Simulation summary

KMo3O9 in Cm by r²SCAN+rVV10 -> heat of formation -2.1 eV atom⁻¹